We ran DFT (r2SCAN) on Ti3Ni5P4 [Pm] and found that its C11 is 305 GPa, its C12 is 142 GPa, its C13 is 137 GPa, its C22 is 296 GPa, its C23 is 155 GPa and its C33 is 335 GPa. We ran DFT (r2SCAN) on Nb3Ba2CsO10 [P4/mmm, #123] and found that its bulk modulus B is 95 GPa.